Simulation summary

CoZn in P-6m2, #187 was studied in PET-OMat-S (machine-learned potential), where its average volume per atom equals 12.2 A^3/atom.

Within MACE-MPA-0 (machine-learned potential), Si6C3Sn2Ge in Cm, #8 is found to have an average volume per atom of 17.3 A^3/atom.

TaNbSi in P3m1, #156 was studied in DFT (PBE), where its average volume per atom equals 17.7 A^3/atom.

HgZrS3 in R-3c, #167 was studied in SCAN, where its average volume per atom equals 22.6 A^3/atom.

Within DFT (PBE), TiRhCoAl in P4mm, #99 is found to have an average volume per atom of 13.4 A^3/atom.

In2GaAlAsP3 in Cm, #8 was studied in DFT (PBEsol), where its average volume per atom equals 23.3 A^3/atom.

Within optB88-vdW, PbSnCl4 in R-3m is found to have an average volume per atom of 28.6 A^3/atom.

SrMgHf2O6 in I-42m, #121 was studied in DFT (PBEsol), where its average volume per atom equals 12.5 A^3/atom.

Within DFT (r2SCAN), YAlF6 in P4/mmm is found to have an average volume per atom of 16.1 A^3/atom.

Bi3SbS2TeSe3 in Cm, #8 was studied in rev-vdW-DF2, where its average volume per atom equals 28.5 A^3/atom.

Within PBE+D3(BJ), InGa3Se4 in P3m1, #156 is found to have an average volume per atom of 25.9 A^3/atom.

ZnAl2 in P-3m1 was studied in DFT (PBEsol), where its average volume per atom equals 15.6 A^3/atom.